First-principles data

## monoclinic Sc5MoN6 (C2/m)
HSE06 results
calculated band gap: 0.23 eV

## monoclinic Na3InCr2O6 (C2/m)
HSE06 results
calculated band gap: 4.59 eV

## orthorhombic Ba2ScAlTe5 (Cmc21)
HSE06 results
calculated band gap: 1.66 eV

## orthorhombic Li3Sr2TaN4 (Pnnm)
HSE06 results
calculated band gap: 3.16 eV

## orthorhombic Li5SbS3I2 (Pnnm)
r2SCAN results
calculated band gap: 2.94 eV

## monoclinic Pd8Sn2P (C2/m)
r2SCAN results
calculated band gap: 0.00 eV

## monoclinic InV2O6 (C2)
HSE06 results
calculated band gap: 1.97 eV

## orthorhombic BaLaON (Pca21)
HSE06 results
calculated band gap: 2.11 eV

## triclinic C17H14ClNO2 (P-1)
HSE06 results
calculated band gap: 3.52 eV

## orthorhombic KBrO2F2 (Cmcm)
HSE06 results
calculated band gap: 5.97 eV

## CoMnCrO4 (P4122)
HSE06 results
calculated band gap: 3.16 eV

## monoclinic Li2LaCeSe4 (P2/m)
r2SCAN+rVV10 results
calculated band gap: 0.71 eV